Calculated properties

crystal & space group & method & atomic volume [Å³/atom] \\
\hline
CrNi4Pt7 & P-1 & r2SCAN & 13.8 \\
LaPdIn$_{6}$ & P4/mmm, no. 123 & r2SCAN & 25.2 \\
Ag$_{3}$CuPd$_{3}$O$_{8}$ & C2/m, no. 12 & r2SCAN & 13.7 \\
ZrAl7 & Fm-3m & r2SCAN & 16.8 \\
CuNiRhO$_{4}$ & Imma, no. 74 & r²SCAN+U & 10.5 \\
Hf$_{2}$ZrFe$_{4}$As$_{4}$ & Pm, no. 6 & r2SCAN & 16.6 \\
HfZrRuRh & F$\bar{4}$3m, no. 216 & r2SCAN & 17.2 \\
Sr2CeTcO6 & P21/c & r2SCAN & 14.2 \\
LaTiIr & P4/nmm & r2SCAN & 22.3 \\
Ca$_{7}$Cu$_{17}$O$_{24}$ & Pmm2, no. 25 & r²SCAN+U & 11.8 \\
Ca2MnCrO6 & P-1 & r²SCAN+U & 10.4 \\
NaBi$_{2}$ScO$_{6}$ & R3, no. 146 & r2SCAN & 14.0 \\